## gaseous Pt(CO)3(py)⁺, doublet, cation of: tricarbonyl(pyridine)platinum
ωB97X-D3(BJ) results
widest C–Pt–N angle: 158 deg